With PBEsol, we obtain for a neutral Sr vacancy in BaSrPdAg (F-43m) (32-atom cell) a density of electronic states g(E) within roughly 0.4 eV on either side of the Fermi level of 0.457 states/eV per atom.
Calculations on the (110) face of Hf-Cu-Ga compound Hf2CuGa (Fm-3m) (9.2-Å-thick slab) with r2SCAN yield a nearest-neighbor distance averaged over all atoms of 2.751 Å, a separation of the film's two opposite outermost atomic planes of 7.695 Å and a minimum distance between any two atoms of 2.673 Å.
With PBEsol, we obtain for ZrCoGa2 (Cmcm) a heat of formation of -0.6 eV atom⁻¹.
Calculations on the Zr-In compound Zr5In (P-62m) with r2SCAN yield a lattice parameter along the a axis of 5.548 Å and a unit-cell parameter c of 5.183 Å.
With PBEsol, we obtain for the W-Mo-Pd compound W2MoPd (P4/nmm) (remark: doubtful: the average over energy may be far from the value at the Fermi level itself, and can even change the other way) a density of electronic states g(E) within roughly 0.4 eV on either side of the Fermi level of 0.736 states/eV per atom.
With HSE06, we obtain for a neutral vacant titanium site (11-fold site) in Ti6CoS2 (titanium cobalt sulfide) (P31m) (27-atom supercell) a density of electronic states g(E) within roughly 0.4 eV on either side of the Fermi level of 0.542 states/eV per atom.
With HSE06, we obtain for Pb5SnS5Te (P3m1) a calculated maximum bandgap in the neighbourhood of the Fermi energy of 0.358 eV and a calculated E_LUMO − E_HOMO of 0.358 eV.
With PBEsol, we obtain for the (11-20) face of Nb-Au-Ag compound NbAu2Ag (R3m) (5.8-Å-thick slab) a surface formation energy of 1.5 J m⁻².